{"formula": "rhombohedral Bi3ScO6", "sg": "R-3, #148", "xc": "DFT-r2SCAN", "electron mass (in the ab plane) [m_e]": 0.91, "electron mass (along c) [m_e]": 2.2}
{"formula": "Mn3F8·12H2O", "sg": "P-1", "xc": "r²SCAN+U+rVV10", "mean Bader charge (Mn) [e]": 1.89, "mean Bader charge (O) [e]": -1.28, "mean Bader charge (H) [e]": 0.65, "mean Bader charge (F) [e]": -0.73}
{"formula": "triclinic TiV3Sb2(PO4)6", "sg": "P1, #1", "xc": "r²SCAN+U", "mean Bader basin volume (Ti) [Å³]": 8.1, "mean Bader basin volume (V) [Å³]": 8.0, "mean Bader basin volume (Sb) [Å³]": 20.2, "mean Bader basin volume (P) [Å³]": 2.9, "mean Bader basin volume (O) [Å³]": 15.8}
{"formula": "HfZrTiNi3PdAs4", "sg": "Pm", "xc": "DFT-r2SCAN", "nearest neighbours (Ni–As) [Å]": 2.38, "nearest neighbours (Pd–As) [Å]": 2.47, "nearest neighbours (Ti–As) [Å]": 2.49, "nearest neighbours (Hf–As) [Å]": 2.69, "nearest neighbours (Zr–As) [Å]": 2.74}
{"formula": "La8Co2In", "sg": "C2/m", "xc": "DFT-r2SCAN", "largest spin moment within a sphere [μB]": 0.45}
{"formula": "Na2Ge2S5", "sg": "Cmcm", "xc": "DFT-HSE06", "theoretical band gap [eV]": 3.76}
{"formula": "cubic MgAgGa4", "sg": "F-43m, #216", "xc": "DFT-r2SCAN", "plasma frequency [eV]": 9.42, "rms Fermi velocity [×10⁵ m/s]": 13.4, "resistivity times mean free path [×10⁻¹⁶ Ω m²]": 8.03}
{"formula": "triclinic Li2PbCeCl8", "sg": "P-1, #2", "xc": "r²SCAN+SOC", "valence spin splitting [meV]": 0.00, "valence spin splitting coefficient α [eV Å]": 0.00, "conduction spin splitting [meV]": 0.00, "conduction spin splitting coefficient α [eV Å]": 0.00}
{"formula": "rhombohedral PuHI2", "sg": "R3m, #160", "xc": "r²SCAN+rVV10 shifted to the HSE06 gap", "onset of direct absorption at 1 per μm [eV]": 2.97, "theoretical onset above band gap [eV]": 0.15, "onset of direct absorption at 10 per μm [eV]": 3.01, "direct absorption at 589 nm [per μm]": 0.00, "efficiency of an ideal solar cell 0.5 μm thick by direct absorption [%]": 4.1}
{"formula": "orthorhombic ordered Ba0.5Sr0.5Si2", "sg": "C2221, #20", "xc": "DFT-HSE06", "theoretical least direct gap [eV]": 0.22, "theoretical band gap with spin-orbit coupling [eV]": 0.09, "theoretical least direct gap with spin-orbit coupling [eV]": 0.21}
{"formula": "orthorhombic Y5TaRu6", "sg": "Immm, #71", "xc": "DFT-r2SCAN", "nearest neighbours (Ta–Ru) [Å]": 2.73, "nearest neighbours (Y–Ru) [Å]": 2.82}
{"formula": "SrCu3Ru4O12", "sg": "Im-3", "xc": "DFT-r2SCAN", "absorption of a small sphere in water (400 to 700 nm) [μm²/μm³]": 16, "absorption of a small sphere in water (700 to 1350 nm) [μm²/μm³]": 14}